Calculated properties

Crystal & System & Functional & Remark & Result \\
\hline
amorphous In-Ga oxide (In:Ga = 2:1) & hydroxyl's O at an O vacancy holding two H (charge +2) & LAK ΔSCF on r2SCAN geometries & a learned potential made the glass; some sites include a lasting rearrangement of the glass & 1σ of the O 1s CLS (N = 8 sites) 0.41 eV \\
amorphous oxide with a metal composition of In:Ga:Zn = 3:2:1 & O atom (of those within 4 Å) whose 1s level changes most at an O vacancy holding one H (charge -1; with two electrons trapped on metals) & r2SCAN ΔSCF & not checked against measurements; a learned potential made the glass; most sites may ionize in a larger cell; some sites include a lasting rearrangement of the glass; most sites are probably less stable than at charge +1 & 1σ of the O 1s CLS (N = 32 sites) 0.48 eV \\